* SiMe3(NMe2) adsorbed on Si(111), with one OH on each top Si atom, coverage 0.87 per nm², intact: RPBE-D3//r²SCAN+rVV10 (remark: not checked against measurements; an idealized termination) adsorption energy, defined as E(adsorbate/surface) − E(surface) − E(free adsorbate) -0.72 eV
* CH$_3$F on Co/Si-terminated CoSi$_2$(110): RPBE//rev-vdW-DF2 (remark: the same calculation in rev-vdW-DF2 missed its lab check) energy of adsorption (negative = exothermic) 0.07 eV, formation energy referenced to gas-phase CH$_4$, HF and H$_2$ 1.28 eV
* Ru(EtCp)2 adsorbed on GaN(0001), with NH2 on three in four of the top Ga atoms and NH3 on the rest, coverage 0.95 per nm², intact: rev-vdW-DF2//r²SCAN+rVV10 (remark: not checked against measurements; the slab has an unscreened polarization field) adsorption energy, defined as E(adsorbate/surface) − E(surface) − E(free adsorbate) -0.69 eV
* NH$_2$ on Si-H-terminated α-cristobalite SiO$_2$(101) (4.9 Si-H per nm²), coverage 0.61 per nm², intact: ωB97M-V//r²SCAN+rVV10 (remark: not checked against measurements; at best metastable, as a reacted form is lower in r2SCAN+rVV10) adsorption energy, defined as E(adsorbate/surface) − E(surface) − E(free adsorbate) -0.13 eV
* Al(CH$_3$)$_3$ on Al-terminated Al$_3$Ta(110) with 8.6 preadsorbed CH$_3$ per nm², 1.4 nm² cell: r²SCAN+rVV10//rev-vdW-DF2 (remark: the same calculation in rev-vdW-DF2 missed its lab check on clean surfaces; an adsorbed state may be short-lived; it may split as it lands; the layer has a lower arrangement that the search missed) energy of adsorption (negative = exothermic) -0.55 eV
* Ru(tmm)(CO)3 adsorbed on Al-terminated RuAl(100) precovered with 16.1 H per nm², 1.61 nm² cell, tmm: trimethylenemethane: rev-vdW-DF2 (remark: this method missed its lab check on clean surfaces) energy of adsorption (negative = exothermic) -2.21 eV, adsorption energy difference from the bare surface (positive if weaker) -0.68 eV
* CoCp2 adsorbed on bare In0.5Ga0.5As(110), coverage 0.69 per nm², intact: HSE06-D3//r²SCAN+rVV10 (remark: the same calculation in r2SCAN+rVV10 missed its lab check; the alloy is an ordered stand-in) adsorption energy, defined as E(adsorbate/surface) − E(surface) − E(free adsorbate) -1.07 eV
* SiMe4 adsorbed on chlorinated rutile TiO2(110), with 2.6 terminal Cl and 2.6 bridging Cl per nm², coverage 0.87 per nm², intact: r²SCAN+rVV10 (remark: not checked against measurements; depends on the slab's thickness; at best metastable, as a reacted form is lower in r2SCAN+rVV10) adsorption energy, defined as E(adsorbate/surface) − E(surface) − E(free adsorbate) -0.64 eV
* AlH2(acac) adsorbed on Al/Cu-terminated θ-CuAl2(101), acac: acetylacetonate: rev-vdW-DF2 (remark: this method missed its lab check) energy of adsorption (negative = exothermic) -1.55 eV, E$_f$ (vs. Al(s), CH$_4$(g), H$_2$O(g), H$_2$(g)) 2.68 eV
* WF$_6$ on fluorinated rutile GeO$_2$(110) (5.6 terminal F and 5.6 bridging F per nm²), coverage 0.93 per nm², intact: HSE06-D3//r²SCAN+rVV10 (remark: not checked against measurements; depends on the slab's thickness) adsorption energy, defined as E(adsorbate/surface) − E(surface) − E(free adsorbate) -0.37 eV
* AlH2(N(CH3)2) adsorbed on Al/Cu-terminated η2-CuAl(001) (axes b < c < a): RPBE//rev-vdW-DF2 (remark: the same calculation in rev-vdW-DF2 missed its lab check) energy of adsorption (negative = exothermic) -1.61 eV, E$_f$ (vs. Al(s), CH$_4$(g), NH$_3$(g), H$_2$(g)) 1.16 eV
* atomic I adsorbed on Al/Sc-terminated Al$_3$Sc(111) precovered with 6.0 I per nm², 1.16 nm² cell: r²SCAN+rVV10//rev-vdW-DF2 (remark: the same calculation in rev-vdW-DF2 missed its lab check on clean surfaces) energy of adsorption (negative = exothermic) -2.36 eV, adsorption energy difference from the bare surface (positive if weaker) 0.74 eV
* CHF3 adsorbed on Si0.5Ge0.5(100), with OH on each dimer's Si and H on its Ge, on alternate sides of the row, coverage 0.82 per nm², intact: ωB97M-V//r²SCAN+rVV10 (remark: not checked against measurements; one random arrangement of the alloy) adsorption energy, defined as E(adsorbate/surface) − E(surface) − E(free adsorbate) -0.37 eV
* HBr adsorbed on bare Au(111), coverage 0.86 per nm², intact: r²SCAN+rVV10 (remark: this method missed its lab check; the real surface's reconstruction is left out) adsorption energy, defined as E(adsorbate/surface) − E(surface) − E(free adsorbate) -0.33 eV
* (CH3)2NNH2 adsorbed on Ru(0001) precovered with 1.3 PhEt per nm², 1.59 nm² cell, PhEt: ethylbenzene: optB88-vdW//rev-vdW-DF2 (remark: the same calculation in rev-vdW-DF2 missed its lab check on clean surfaces) energy of adsorption (negative = exothermic) -1.45 eV
* Ni(PF$_3$)$_4$_ad on the NiAl(110) facet terminated by both Al and Ni and already bearing CH$_3$ at a surface density of 2.4 nm⁻², 1.64 nm² cell: optB88-vdW//rev-vdW-DF2 (remark: the same calculation in rev-vdW-DF2 missed its lab check on clean surfaces) energy of adsorption (negative = exothermic) -0.67 eV, adsorption energy difference from the bare surface (positive if weaker) -0.04 eV
* CH3CH2CH3 adsorbed on Rh(100): rev-vdW-DF2 (remark: this method missed its lab check) energy of adsorption (negative = exothermic) -0.44 eV, formation energy ΔE$_f$ with respect to gaseous CH$_4$ and H$_2$ 0.90 eV
* CO adsorbed on the hydroxylated (1$\bar{1}$02) surface of α-Al$_2$O$_3$ carrying 4.1 terminal and 4.1 bridging OH per nm², coverage 0.82 per nm², intact: rev-vdW-DF2//r²SCAN+rVV10 (remark: not checked against measurements) adsorption energy, defined as E(adsorbate/surface) − E(surface) − E(free adsorbate) -0.69 eV
* SiH$_3$(NiPr$_2$) adsorbed on Ge(100)-(2×1) with one OH and one H per dimer, all OH on the same side of the row, coverage 0.78 per nm², intact: r²SCAN+rVV10 (remark: not checked against measurements; at best metastable, as a reacted form is lower in r2SCAN+rVV10) adsorption energy, defined as E(adsorbate/surface) − E(surface) − E(free adsorbate) -0.76 eV
* ZrCp(NMe2)3 adsorbed on bare NiSi(010), in the setting Pnma, whose b is the shortest axis, coverage 0.44 per nm², intact: rev-vdW-DF2 (remark: not checked against measurements; partly dissociated, with a bond stretched by over 18%; the thin slab distorts; the surface is metastable, as it has a lower form) adsorption energy, defined as E(adsorbate/surface) − E(surface) − E(free adsorbate) -2.49 eV
* AlEt3 adsorbed on hydroxylated bixbyite Y2O3(111), with 3.1 bridging OH per nm², coverage 0.52 per nm², intact: RPBE-D3//r²SCAN+rVV10 (remark: not checked against measurements; counts from the monomer, though the vapour can be largely dimers) adsorption energy, defined as E(adsorbate/surface) − E(surface) − E(free adsorbate) -2.45 eV
* iodine adatom on fluorine-precovered iridium (111) (13.6 × 10¹⁴ F atoms/cm²), 1.03 nm² cell: r²SCAN+rVV10//rev-vdW-DF2 (remark: the same calculation in rev-vdW-DF2 missed its lab check on clean surfaces) energy of adsorption (negative = exothermic) -2.92 eV, adsorption energy difference from the bare surface (positive if weaker) 0.43 eV
* SiF$_2$* on Pt(111): optB88-vdW//rev-vdW-DF2 (remark: the same calculation in rev-vdW-DF2 missed its lab check) energy of adsorption (negative = exothermic) -3.28 eV, formation energy referenced to gas-phase HF, SiH$_4$ and H$_2$ -4.47 eV
* NiCl$_2$ adsorbed on the (10$\bar{1}$1) facet of Ni$_2$Al$_3$ with Al as the terminating layer: optB88-vdW//rev-vdW-DF2 (remark: the same calculation in rev-vdW-DF2 missed its lab check) energy of adsorption (negative = exothermic) -5.55 eV, formation energy relative to Ni(s), HCl(g) and H$_2$(g) -4.28 eV